Computed values

According to DFT-PBEsol, ordered InP₀.₅As₀.₅ (No. 115) has an atomic volume of 26.8 A^3/atom.
According to LDA (VWN), Mo (Im-3m) (at 10 GPa) has a near-Fermi-level density of states (DOS, window half-width ≈ 0.2 eV) of 0.627 states/eV per atom and a mean magnitude of the group velocity on the Fermi surface of 8.107 10⁵ m/s.
At the DFT (LDA) level, LaBiAl₂O₆ (No. 132) shows a ΔEf of -3.14 eV atom⁻¹.
At the PET-MAD-S 1.6+D3(BJ) (machine-learned potential) level, ordered AlP₀.₅Sb₀.₅ (No. 160) (-1% uniaxial strain along [0001]) shows an atomic volume of 24.3 A^3/atom.
At the rev-vdW-DF2 level, TiSiC₂ (No. 187) shows a c33 of 182.4 GPa, a c44 of 80.18 GPa and a Poisson's ratio (Voigt–Reuss–Hill average) of 0.355.
At the DFT-r2SCAN level, ellisite (Tl₃AsS₃) (at 2 GPa) shows a relative change in volume ΔV/V0 of -7.381 %.
At the DFT-PBEsol level, Nb₄Al₃C₆ (No. 194) shows a near-Fermi-level density of states (DOS, window half-width ≈ 0.4 eV) of 0.220 states/eV per atom.
According to DFT-PBEsol, β-ferrous sulfate has a maximum local spin moment of 3.594 Bohr magnetons. Measurements on FeSO4 (CrVO4 type, Cmcm) find an ordered moment of 4.1 μB (for Fe).